DFT results

r2SCAN gives Ca4Ag2AuIn in R-3m a 5p orbital population per In atom (occupied states) of 3.5 and an occupied In 5p band centre relative to E_F of -1.13 eV.
r²SCAN+U predicts that Cs3MnF6 in I4/mmm has a 5p orbital population per Cs atom (occupied states) of 6.0, an occupied Cs 5p band center relative to the valence band maximum of -7.51 eV, a 3d orbital population per Mn atom (occupied states) of 4.8, an occupied Mn 3d band center relative to the valence band maximum of -3.87 eV, a 2p orbital population per F atom (occupied states) of 5.7 and an occupied F 2p band center relative to the valence band maximum of -3.65 eV.
r2SCAN predicts that LiTlGeF6 in P312 has a 4p orbital population per Ge atom (occupied states) of 0.7, an occupied Ge 4p band center relative to the valence band maximum of -5.00 eV, a 2p orbital population per F atom (occupied states) of 5.6 and an occupied F 2p band center relative to the valence band maximum of -2.99 eV.
r2SCAN predicts that Yb2RhIrO6 in C2/m has a 5d orbital population per Yb atom (occupied states) of 1.1, an occupied Yb 5d band centre relative to E_F of -5.06 eV, a 4f orbital population per Yb atom (occupied states) of 13.3, an occupied Yb 4f band centre relative to E_F of -1.64 eV, a 4d orbital population per Rh atom (occupied states) of 7.3 and an occupied Rh 4d band centre relative to E_F of -2.96 eV.
r²SCAN+rVV10 gives Sb4O6I in C2/m a 5p orbital population per I atom (occupied states) of 5.2 and an occupied I 5p band centre relative to E_F of -1.80 eV.
r2SCAN gives CoPd2Sn4 in R-3m a 3d orbital population per Co atom (occupied states) of 8.0, an occupied Co 3d band centre relative to E_F of -1.58 eV, a 4d orbital population per Pd atom (occupied states) of 9.3, an occupied Pd 4d band centre relative to E_F of -3.72 eV, a 5s orbital population per Sn atom (occupied states) of 1.5 and an occupied Sn 5s band centre relative to E_F of -7.35 eV.
r²SCAN+rVV10 gives K2MnP2S7 in P-1 a 3p orbital population per K atom (occupied states) of 6.0, an occupied K 3p band center relative to the valence band maximum of -13.26 eV, a 3d orbital population per Mn atom (occupied states) of 5.3, an occupied Mn 3d band center relative to the valence band maximum of -3.15 eV, a 3p orbital population per P atom (occupied states) of 2.9 and a 3p orbital population per S atom (occupied states) of 4.7.
r2SCAN predicts that CaPbTi2O6 in Amm2 has a 2p orbital population per O atom (occupied states) of 5.0 and an occupied O 2p band center relative to the valence band maximum of -2.48 eV.